Compound, Symmetry, Case, Functional, Result
NbW, Fd-3m, "(111) surface, 14.8 Å film", PBEsol+SOC, electron work function 3.7 eV
Y3NiAl3Ge2, P31m, -, HSE06, DOS within ~0.4 eV of E_F 0.381 states/eV per atom